formula & symmetry & case & functional & remark & result \\
\hline
FeInZr$_2$(1 1 0) surface & P4/mmm & film 11.1 angstroms in thickness & HSE06 & - & DOS near E$_F$ (about ±0.2 eV) 0.489 states/eV per atom; spin polarization near the Fermi level 20.58 %; maximum site-projected spin moment 2.350 Bohr magnetons \\
As$_2$Cd$_2$CsRb & P4mm & - & HSE06 & - & computed energy gap 0.77 eV \\
AsIn$_2$P(1 0 0) surface & Pmn2$_1$ & film 6.3 angstroms in thickness & HSE06 & - & average nearest-neighbor distance 2.569 Å; film thickness t from the outermost nuclear positions 4.847 Å; minimum nearest-neighbour distance 2.513 Å \\
Ga$_3$Sr$_3$Zn$_8$ & C2/m & - & vdW-DF3-opt1 & - & DOS near E$_F$ (about ±0.4 eV) 0.422 states/eV per atom \\
GeScSe & P4/nmm & substitutional yttrium on the scandium site (Y$_{Sc}$), x_Y = 12.5% & HSE06 & doubtful & DOS near E$_F$ (about ±0.4 eV) 0.237 states/eV per atom \\
PtTa & Pmma & - & PBEsol & - & DOS near E$_F$ (about ±0.4 eV) 0.755 states/eV per atom \\
Au$_5$Cu$_2$(0 0 1) surface & C2/c & film 7.3 angstroms in thickness & PBEsol & doubtful: the cells may differ in a second way, such as a distortion that only some of them made, so their differences needn't come from the stated change & DOS near E$_F$ (about ±0.2 eV) 0.326 states/eV per atom \\
Ca$_2$MgZn$_3$ & P6$_3$/mmc & neutral vacant calcium site (Va$_{Ca}$), 36-atom host supercell, chemical potentials taken from the elemental phases & r2SCAN+D3(BJ)-ATM & - & energy of formation 1.55 eV \\
CRu$_3$Zr & Pm$\bar{3}$m & substitutional yttrium on the zirconium site (Y$_{Zr}$), 1 of 8 replaced & HSE06 & - & energy of substitution 0.41 eV \\
Ba$_3$NbO$_9$TaTi & P3m1 & - & HSE06 & doubtful: it includes the strain energy of another functional's geometry & ΔE$_{mix}$ vs. P$\bar{3}$m1 Ba$_3$Ta$_2$TiO$_9$ and P$\bar{3}$m1 Ba$_3$Nb$_2$TiO$_9$ -2.883 meV per atom \\
Ag$_2$Au$_5$Mg & C2/m & - & SOGGA11 & - & DOS near E$_F$ (about ±0.4 eV) 0.281 states/eV per atom \\
LuLaO2 & R-3m & (11-20) surface, 6.7 Å film & HSE06 & - & DOS near E$_F$ (about ±0.2 eV) 0.307 states/eV per atom \\
UBi2O6 & P-3m1 & - & PBEsol & - & a 3.855 Å; c lattice constant 9.606 Å \\
Al$_7$NiTi$_4$(0 0 1) surface & Immm & film 18.0 angstroms in thickness & HSEsol & doubtful: it includes the strain energy of another functional's geometry & specific surface energy 2.02 J/m² \\
CFe$_2$Ge$_2$ScY(0 1 0) surface & Cm & film 7.7 angstroms in thickness & MACE-MPA-0 (machine-learned potential) & - & specific surface energy 1.68 J/m² \\
Ge$_7$Ni$_{12}$Pd$_2$ & P$\bar{6}$ & neutral vacant germanium site (Va$_{Ge}$) (site 3 of 3), 42-atom host supercell, chemical potentials taken from the elemental phases & HSE06 & doubtful: it includes the strain energy of another functional's geometry & energy of formation 2.99 eV \\
Fr$_2$I$_4$Sn(1 0 0) surface & I4/mmm & film 9.2 angstroms in thickness & PBEsol & - & conduction band minimum below the vacuum level 3.44 eV \\
CrMo$_2$N$_4$Ru & P$\bar{3}$m1 & - & MACE-MPA-0 (machine-learned potential) & without LO-TO splitting & top zone-centre optical mode 553 1/cm \\
gamma-N$_3$Nb$_4$ & - & substitutional iridium on the niobium site (Ir$_{Nb}$) (5-fold site), 1 of 20 replaced & PBEsol & - & energy of substitution 3.85 eV \\
Nb$_{14}$PtSn & Cmmm & neutral tin-on-niobium antisite (Sn$_{Nb}$) (site 5 of 6), 32-atom host supercell, chemical potentials taken from the elemental phases & LDA & doubtful: it includes the strain energy of another functional's geometry & energy of formation -0.33 eV \\
BaCuS$_3$Sc & Cmcm & substitutional arsenic on the sulfur site (As$_{S}$) (6-fold site), 1 of 18 replaced & HSE06 & doubtful: it includes the strain energy of another functional's geometry & energy of substitution 3.10 eV \\
Mo$_2$Nb$_2$W$_3$ & R$\bar{3}$m & neutral vacant niobium site (Va$_{Nb}$), 28-atom host supercell, chemical potentials taken from the elemental phases & HSE06 & doubtful: it includes the strain energy of another functional's geometry & energy of formation 4.75 eV \\
AlAs$_4$Ga$_2$In & Pmm2 & substitutional cadmium on the indium site (Cd$_{In}$), 1 of 4 replaced & GAM & - & computed largest gap near E$_F$ 0.465 eV; computed E$_{LUMO}$ − E$_{HOMO}$ 0.000 eV \\
B1 CNb & - & substitutional chromium on the niobium site (Cr$_{Nb}$), 1 of 16 replaced & r2SCAN & - & a 4.469 Å; average distance from the dopant site to its 6 nearest neighbors 2.194 Å; lattice volume change on a per-atom basis -0.863 % \\